When the reaction O-H* + WF6 → O-WF5* + HF (first ligand exchange) on dried amorphous SiO2, with strained, exposed Si and 1.4 free OH per nm² (1.45 nm² cell) is calculated with rev-vdW-DF2//r2SCAN+rVV10 (remark: not checked against measurements; may bind too strongly, as part of the slab is held; one patch of a glass that a learned potential made), the adsorption energy prior to reaction (negative values indicate binding) is -0.38 eV.